DFT results

[HSE06 hybrid DFT] LaPdSn (P6̄2m), (101̄0) facet, 13.1 Å thick layer: electron work function = 2.7 eV
[rVV10] Mg₃Y₃Pt₂Al (P6̄2m), (101̄0) facet, 19.3 Å thick layer: electron work function = 3.5 eV
[r2SCAN meta-GGA] ZrTiSi (I4/mmm), (001) surface, 22.0 Å film: electron work function = 3.2 eV
[WC] Ta₃Al₂ (P4/mbm), (100) facet, 6.9 Å thick layer: electron work function = 4.4 eV
[r2SCAN meta-GGA] BaIr₂As₂ (I4/mmm), (101) facet, 15.4 Å thick layer: electron work function = 3.8 eV
[HSE06 hybrid DFT] TaCuGe (Pnma), (001) facet, 3.7 Å thick layer: electron work function = 4.1 eV
[optB88-vdW] V₄WRu (Cmmm), (100) facet, 8.4 Å thick layer: electron work function = 4.9 eV
[r2SCAN meta-GGA] Ca₂MgCu₄ (I4/mcm), (101) facet, 12.0 Å thick layer: electron work function = 3.4 eV
[PBEsol+SOC] CrFe₃Sb₄ (P3̄m1), (101̄0) facet, 3.4 Å thick layer: electron work function = 4.7 eV
[r2SCAN meta-GGA] Ta₅Ru₃ (P4/mmm), (110) facet, 4.5 Å thick layer: electron work function = 4.4 eV
[DFT (PBEsol)] Ag₃Cu₇ (Pmmm), (110) facet, 4.0 Å thick layer (remark: doubtful: the cells may differ in a second way, such as a distortion that only some of them made, so their differences needn't come from the stated change): electron work function = 4.6 eV
[r2SCAN meta-GGA] Fe4Al3, (001) film, about 10 Å thick ({100} on the underlying cubic axes): electron work function = 3.6 eV
[MGGAC] SrCa₄Mg (P4/mmm), (101) facet, 11.6 Å thick layer: electron work function = 2.9 eV
[HSE03] ZrMoSi (Pnma), (001) surface, 12.3 Å film: electron work function = 4.1 eV
[DFT (PBEsol)] IrRh₂Co₄ (C2/m), (100) facet, 4.2 Å thick layer: electron work function = 4.7 eV
[r2SCAN meta-GGA] Au₄GaSnSb₂ (I4/mmm), (100) facet, 5.6 Å thick layer: electron work function = 4.5 eV
[rVV10] 1T-Ta₂CS₂, nanosheet, number of layers: 2: electron work function = 5.5 eV
[DFT-LDA] Pt₄Ag (I4/m), (101) facet, 9.9 Å thick layer: electron work function = 5.5 eV
[N12] CaPt2AlSi (P4/nmm), (100) surface, 16.5 Å film: electron work function = 3.6 eV
[rVV10] SnSiTe₃ (P3̄1m), nanosheet, number of layers: 2: electron work function = 5.0 eV
[DFT (PBEsol)] Fe₇Co (I4/mmm), (100) facet, 5.9 Å thick layer: electron work function = 5.0 eV
[DFT-LDA] MgNiP (P4/nmm), (100) facet, 7.5 Å thick layer: electron work function = 4.5 eV
[vdW-DF2] MgSc₂Pd₄Sn (R3̄m), (112̄0) facet, 11.4 Å thick layer: electron work function = 4.2 eV
[r2SCAN meta-GGA] Ti₂MoCu (P4/mmm), (110) facet, 6.7 Å thick layer: electron work function = 4.4 eV